First-principles data

orthorhombic Pb$_2$InTe$_2$I (space group Cmcm) (orbitals: I In Pb Te) was studied in r²SCAN+rVV10, where its proportion of lead p states at the top of the valence band of a free-standing single layer equals 11 %, its monolayer VBM Te(s) fraction equals 3 %, its proportion of tellurium p states at the top of the valence band of a free-standing single layer equals 53 %, its monolayer CBM I(s) fraction equals 5 %, its I p contribution to the monolayer conduction band minimum equals 0.00 % and its monolayer CBM In(s) fraction equals 0.00 %.